(100)-oriented Si0.5Ge0.5 with a 2×1 surface whose dimer atoms each carry one H, etch step H2O2(g) → H2O (near the surface, with no covalent bond to it) + O (on the site's neighbour Si and a further Si), with the surface's Si-Si parted (the first reaction of H2O2 near the Ge-Si back bond of (*Ge)(*Si)(*SiH)GeH), near the site: one Si that starts bonded to Si at 2.34, Si at 2.36, Si at 2.39 and Ge at 2.40 Å, 1.22 nm² cell
functional: r2SCAN+rVV10
remark: one random arrangement of the alloy
O-O distance at the transition state (a bond that the reaction breaks): 1.73 Å
lower bound on the transition state's imaginary frequency: 399 cm-1